Computed values

DFT (PBE) gives orthorhombic Co5 Fe1 Pt6 [Cmmm] ((001) biaxial strain, ε = +3%) a lattice constant a of 5.561 Å, a lattice constant b of 23.08 Å, a length of lattice vector c of 2.652 Å, a mass density of 14.84 g cm⁻³, an average distance from each atom to its closest neighbor of 2.652 Å and a shortest bond length from Pt to its first coordination sphere of 2.652 Å. r2SCAN+D3(BJ) predicts that TaWS2Se2 [P3m1] has a lattice constant a of 3.307 Å, a length of lattice vector c of 25.31 Å, a mass density of 8.129 g cm⁻³ and an average distance from each atom to its closest neighbor of 2.489 Å.